DFT results

When Sc2GeSe (R-3m) is calculated with GGA-PBEsol, the cell volume per atom is 20.1 Å3/atom.
When V₂NiPd₅ (No. 139) is calculated with PBEsol+SOC, the mean density of states in a window of roughly ±0.2 eV centred on EF is 1.201 states/eV per atom, the max. atomic spin moment ms is 1.322 μ_B and the magnitude of the largest atomic orbital magnetic moment is 0.023 μ_B.
When Li₆Br₂I₃Cl (No. 1) is calculated with PET-OMat-S+D3(BJ) (machine-learned potential), the polycrystalline transverse sound velocity is 1.371 km s⁻¹ and the Debye characteristic temperature from elastic data is 154.6 K.
We ran r2SCAN meta-GGA on Sc₄As₃Te (No. 65) and found that its formation energy from the elements is -1.57 eV per atom.
When Sn₃Pb₃Si₂ (No. 156) is calculated with r2SCAN meta-GGA, the lowest zone-center optical phonon frequency (negative if imaginary) is 19.87 cm⁻¹.
We ran HSE06 hybrid DFT on Zn4S3Te (R3m) (-4.5% uniaxial strain along [0001]) and found that its unit-cell parameter a is 4.010 Å, its length of lattice vector c is 37.17 Å, its theoretical density is 4.670 g/cc, its nearest-neighbor distance averaged over all atoms is 2.347 Å, its shortest bond length from S to its first coordination sphere is 2.293 Å and its largest S–ligand distance in the first coordination shell is 2.396 Å.
We ran r2SCAN meta-GGA on IrAgZn₄Si₂ (No. 187) and found that its mean density of states in a window of roughly ±0.2 eV centred on EF is 0.247 states/eV per atom.
We ran r2SCAN+D3(BJ) on HfTiSe₄ (No. 10) (-1% biaxial strain in the (100) plane) and found that its largest Ti–ligand distance in the first coordination shell is 2.568 Å and its ε⊥ (normal to the (100) plane) is 0.470 %.
When Al2AsSb (P3m1) (-1% biaxial strain in the (0001) plane) is calculated with PBE0, the calculated band-gap energy is 1.64 eV.
When PdAuAgCu (No. 119) is calculated with r2SCAN meta-GGA, the nearest-neighbor distance averaged over all atoms is 2.768 Å, the unit-cell parameter a is 4.003 Å, the length of lattice vector c is 7.646 Å and the mean bond length between the Cu site and its 12 nearest neighbours is 2.789 Å.
When HfNiBi (F-43m) (-1.5% biaxial strain in the (110) plane) is calculated with SevenNet-0 (machine-learned potential), the E_strain is 2.934 meV/atom and the direction-averaged in-plane stress σip (positive for tension) is -1.619 GPa.
When Ba₃Fe₂S₆ (No. 139) is calculated with GGA-PBEsol (remark: not the ground state), the calculated band-gap energy is 0.00 eV.
When TaNb₃B₃C (No. 8) is calculated with N12 (remark: doubtful: the cell and its end members may not have kept one structure), the ΔH_mix relative to TaNb₃B₄ (Cm) and TaNb₃C₄ (Cm) is 170.1 meV/atom.
We ran r2SCAN meta-GGA on In4S4TeSe (Imm2) and found that its electron effective mass is 0.26 m0.
We ran GGA-PBEsol on Ga₃AlN₄ (No. 121) and found that its cell volume per atom is 11.1 Å3/atom.
We ran r2SCAN+rVV10 on MgIn₂Se₄ (No. 166) (remark: doubtful: it includes the strain energy of another functional's geometry) and found that its formation energy from the elements is -0.91 eV per atom.
When SrLuCo₄Ge₄ (No. 65) is calculated with optB86b-vdW (remark: doubtful: it includes the strain energy of another functional's geometry), the ΔH_mix relative to LuCo₂Ge₂ (I4/mmm) and SrCo₂Ge₂ (I4/mmm) is 27.50 meV/atom.
We ran vdW-DF3-opt1 on SrPtTeO₆ (No. 149) (-1.5% biaxial strain in the (0001) plane) and found that its cell volume per atom is 14.0 Å3/atom.
We ran vdW-DF2 on SrAu2CuSn (I-4m2) (remark: doubtful: it relaxed to a cell whose proportions differ from the given one's by over 8%) and found that its cell volume per atom is 25.6 Å3/atom.
We ran DFT-LDA on Heusler Co₂MnTi (No. 225) and found that its net magnetic moment μ is 1.18 μB/atom.
We ran r2SCAN+D3(BJ) on HgNO₂ (No. 14) (at 6 GPa) and found that its lowest zone-center optical phonon frequency (negative if imaginary) is 27.87 cm⁻¹.
We ran HISS+SOC on Au₂CaGeSe₂Te₂ (No. 5) (on the lattice of Au2CaSiSe2Te2) and found that its calculated band-gap energy is 0.38 eV.
We ran r2SCAN+SOC on Ti₃MoSi₂ (No. 42) (-1% uniaxial strain along [010]) and found that its mean density of states in a window of roughly ±0.2 eV centred on EF is 0.719 states/eV per atom, its E_strain is 1.408 meV/atom and its axial stress under uniaxial loading (tensile positive) is -3.033 GPa.
When Ta₂AlCo₅ (No. 21) is calculated with GGA-PBEsol, the calculated band-gap energy is 0.00 eV.
When Sr2ZnTe2F2 (P-4m2) (+3.6% biaxial strain in the (100) plane) is calculated with TM (remark: doubtful: the cell may not be fully relaxed), the E_strain is 19.03 meV/atom.
When In₃GaN₄ (No. 121) (+3% biaxial strain in the (001) plane) is calculated with PET-MAD-S 1.6 (machine-learned potential), the E_strain is 11.76 meV/atom and the direction-averaged in-plane stress σip (positive for tension) is 4.212 GPa.
When CaPdAlSi₂ (No. 119) (+2.4% biaxial strain in the (100) plane) is calculated with GGA-PBEsol (remark: without LO-TO splitting), the highest optical phonon frequency at Γ is 411 cm⁻¹.
When Sn₄GeSe₅ (No. 79) is calculated with r2SCAN meta-GGA, the calculated band-gap energy is 0.52 eV.
We ran HSE06 hybrid DFT on GdCuOSe (No. 129) (+2.25% uniaxial strain along [100], other dimensions held) and found that its max. atomic spin moment ms is 6.933 μ_B, its E_strain is 4.607 meV/atom and its axial stress under uniaxial loading (tensile positive) is 3.805 GPa.
We ran MACE-MPA-0 (machine-learned potential) on Ba₂AgCu (No. 160) and found that its C44 is 3.65 GPa, its VRH Poisson's ratio is 0.275, its isotropic aggregate VP is 2.134 km s⁻¹, its polycrystalline transverse sound velocity is 1.190 km s⁻¹ and its Debye characteristic temperature from elastic data is 114.7 K.
We ran MACE-MPA-0 (machine-learned potential) on TaRuRh₂ (No. 123) and found that its shear modulus (VRH average) is 146.7 GPa, its E_VRH is 375.5 GPa, its C11 is 424.9 GPa, its C12 is 229.0 GPa, its C13 is 201.9 GPa and its C33 is 442.2 GPa.
We ran Stillinger-Weber (force field) on Cd₄S₂SeTe (No. 121) and found that its bulk modulus K is 54 GPa.